With r²SCAN+rVV10, we obtain for the reaction O-H* + Ti(NEtMe)4 → O-Ti(NEtMe)3* + HNEtMe (first ligand exchange) on OH-terminated α-cristobalite SiO2(101) with 4.9 OH nm⁻² as single silanols (periodic cell with a 1.63 nm² cross section) (remark: the saddle covers only a later part of the step; charges from the smooth valence density) a Bader charge of the reacting O atom at the transition state of -1.55 e, a Bader charge of the reacting H atom at the transition state of 0.51 e, a Bader charge of the reacting Ti atom at the transition state of 2.03 e and a Bader charge of the reacting N atom at the transition state of -1.25 e.
Calculations on the reaction O-H* + [Cu(iPr-amd)]2 → O-Cu2(iPr-amd)* + HiPr-amd (first ligand exchange; iPr-amd = N,N'-diisopropylacetamidinato) on hydroxylated α-Al2O3(0001), with 15.3 bridging OH per nm² (1.37 nm² cell) with r²SCAN+rVV10 yield a Bader charge of the reacting O atom at the transition state of -1.59 e and a Bader charge of the reacting H atom at the transition state of 0.52 e.
With r²SCAN+rVV10, we obtain for the etch step *LaBr2 + HBr(g) → *LaBr2-Br + H (on 1 O), where Br is shared with La (HBr splitting its H-Br bond; once the site has reacted with 2 HBr) on bare hexagonal La2O3(0001) (periodic slab with a lateral area of 1.20 nm²) (remark: the saddle may be that of another motion; charges from the smooth valence density) a Bader charge of the reacting O atom at the transition state of -1.43 e, a Bader charge of the reacting La atom at the transition state of 2.08 e, a Bader charge of the reacting Br atom at the transition state of -0.12 e and a Bader charge of the reacting H atom at the transition state of 0.15 e.
Calculations on the reaction H2O → OH* + H* (dissociative adsorption) on adsorbate-free Cu(100) (1.01 nm² slab cell) with r²SCAN+rVV10 yield a Bader charge of the reacting O atom at the transition state of -1.14 e and a Bader charge of the reacting H atom at the transition state of 0.12 e.
Calculations on the reaction ZnEt* → Zn* + Et* (further dissociation; following ZnEt2 → ZnEt* + Et*; the grafted Zn is bonded to one O of the surface) on bare wurtzite ZnO(10-10) (1.34 nm² cell) with r²SCAN+rVV10 yield a Bader charge of the reacting O atom at the transition state of -1.25 e and a Bader charge of the reacting C atom at the transition state of -0.43 e.
Calculations on the reaction Cr(CO)6 → Cr(CO)5* + CO (neutral ligand's displacement) on hydroxylated m-HfO2(-111) (2.3 terminal OH nm⁻², 2.3 bridging OH nm⁻²) (1.31 nm² slab cell) with r²SCAN+rVV10 yield a Bader charge of the reacting O atom at the transition state of -1.24 e, a Bader charge of the reacting Cr atom at the transition state of 1.29 e and a Bader charge of the reacting C atom at the transition state of 1.17 e.